DFT results

Calculations on the reaction I* + H* → HI(g) (recombinative desorption) at the two atoms of one dimer (Ge-I and Ge-H) on Ge(001) 2×1 surface without co-adsorbates (2.56 nm² cell) with HSE06-D3(BJ)//r²SCAN+rVV10 (remark: not checked against measurements) yield an energy change of reaction, final state = separated products of 2.28 eV.
Calculations on antisite Ga on the As sublattice adjacent to substitutional B on the Ga site in GaAs (charge -1, spin 1/2, about Cs symmetry, nucleus: Ga with 4 As at 2.46 to 2.47 Å, 6.21 Å from the atom with the most spin, mean of 2 alike) with r²SCAN on HSE06 geometries (remark: the isotropic part lacks core polarization; in a test radical the isotropic part was over 25% off the all-electron value) yield a Fermi contact term for ⁶⁹Ga of 52.4 MHz and an anisotropic part (A∥ − a_iso)/2 of the ⁶⁹Ga hyperfine interaction of 7.57 MHz.